formula & space group & functional & remark & enthalpy of formation [eV atom⁻¹] \\
\hline
yttrium aluminum oxide (Y$_{3}$AlO$_{6}$) & R3 & AM05 & doubtful: it includes the strain energy of another functional's geometry & -3.4 \\
Pb3Sn2O7 & R-3c & r²SCAN & doubtful: it includes the strain energy of another functional's geometry & -1.4 \\
InAuS & R-3m & r²SCAN & - & -0.1 \\
ScCuOSe & R-3m & SevenNet-0 (machine-learned potential) & - & -1.8 \\
Ba$_{3}$Mn$_{2}$O$_{3}$S$_{4}$ & P6$_{3}$ & r²SCAN & - & -2.1 \\
Ta2GaGe & P63/mmc & HSE & doubtful: it includes the strain energy of another functional's geometry & 0.0 \\
Cs$_{2}$NaNbOF$_{5}$ & I4mm & r²SCAN & - & -3.1 \\
Pb4S3Te & Cmmm & HSE & doubtful: it includes the strain energy of another functional's geometry & -0.5 \\
HfPdRuGa intermetallic & F-43m & MACE-MPA-0 (machine-learned potential) & - & -0.7 \\
RbAuF6 & R-3m & HSE & doubtful: two programs disagree under PBEsol & -1.5 \\
iridium germanide (Ir$_{8}$Ge) & I4/mmm & SevenNet-l3i5 (machine-learned potential) & - & 0.0 \\
Ir3Au & P4/mmm & OFR2 & - & 0.2 \\
Zn2CdPb4STe6 & Cm & PET-MAD-S 1.6 (machine-learned potential) & - & -0.5 \\
Zr$_{2}$BAs & Cmcm & SCAN+rVV10 & doubtful: it includes the strain energy of another functional's geometry & -0.9 \\
AgTl$_{5}$ intermetallic & I4/mcm & PET-OMat-S (machine-learned potential) & - & 0.0 \\
Sr$_{4}$ZnCdGe$_{4}$O$_{2}$S$_{12}$ & P-4 & HSE & - & -1.4 \\
Cs$_{2}$Rb$_{2}$Hg$_{2}$PAs & Pm & rSCAN & doubtful: it includes the strain energy of another functional's geometry & -0.3 \\
Sn$_{2}$Cd$_{2}$SeTe$_{3}$ & I4/mmm & r²SCAN & - & -0.4 \\
MgCdS2 & P3m1 & rSCAN & - & -1.2 \\
lanthanum scandium phosphide (La$_{5}$ScP$_{6}$) & C2/m & HSE & doubtful: it includes the strain energy of another functional's geometry & -1.7 \\
cesium sodium arsenide (CsNa$_{2}$As) & R3m & RPA@r2SCAN & - & -0.5 \\
Sn5C3Ge2 & P3m1 & WC & doubtful: it includes the strain energy of another functional's geometry & 0.7 \\
ZrW2MoC4 & C2/m & LDA & doubtful: it includes the strain energy of another functional's geometry & -0.2 \\
NaZnSeH & R-3m & PET-OMAD-S (machine-learned potential) & - & -0.6 \\
EuAuAg & C2/m & SevenNet-l3i5 (machine-learned potential) & - & -0.5 \\
LaAg2AlPb & I41/amd & N12 & doubtful: it includes the strain energy of another functional's geometry & -0.3 \\
B$_{2}$NP & Pmma & HSE06+D3(BJ) & doubtful: it includes the strain energy of another functional's geometry & -0.3 \\
FeIr2Ga3 & P4/mmm & HSE & - & -0.3 \\
CsSnBiBr6 & P-31c & GGA-PBEsol & - & -1.2 \\
C4H4I2ZnN2 & C2/c & LDA & doubtful: it includes the strain energy of another functional's geometry & -0.3 \\
Mg2SnGe2O8 & C2/m & HSE & - & -2.1 \\
Be2SnGeSb4 & I-4 & HSE & doubtful: it includes the strain energy of another functional's geometry & 0.0 \\